Calculated properties

GW (G₀W₀@PBE) gives zinc-blende BeSe (F-43m, cubic) (ε_[111] = -0.75%, uniaxial) a calculated band gap of 3.68 eV. As measured, unstrained BeSe (adamantine, F-43m) has a band gap of 4.3 eV (300 K). GGA-PBEsol predicts that antifluorite Li2Se (ε_[111] = +2%, uniaxial) has an energy relative to the unstrained cell of 1.433 meV/atom and a uniaxial stress, positive in tension of 1.276 GPa.